Within r2SCAN+rVV10, hexagonal SnSbF in P-6m2 (under an applied pressure of 4 GPa) is found to have a density of states within about 0.2 eV of the Fermi level of 0.408 states/eV per atom and a mean Fermi velocity of 7.892 10⁵ m/s.
Within PBE, TiGaO3 in R3c is found to have a density of states within about 0.2 eV of the Fermi level of 0.543 states/eV per atom, a spin polarisation near the Fermi level of 98.79 % and a largest spin moment on one atom of 0.870 μB.
Within PBE, Heusler MnRh₂Ge in Fm-3m is found to have a density of states within about 0.2 eV of the Fermi level of 0.502 states/eV per atom, a mean Fermi velocity of 3.848 10⁵ m/s, a spin polarisation near the Fermi level of 15.44 %, a largest spin moment on one atom of 3.696 μB, a Drude plasma energy (mean over directions) of 4.327 eV and a resistivity times mean free path, ρλ (mean over directions) of 12.98 10⁻¹⁶ Ω m².
Within PBE, tetragonal Ni₄AgZn₅ in P4/mmm (-1.5% uniaxial strain parallel to [110]) is found to have a density of states within about 0.2 eV of the Fermi level of 0.329 states/eV per atom, an energy relative to the unstrained cell of 0.879 meV/atom and a uniaxial stress, positive in tension of -1.568 GPa.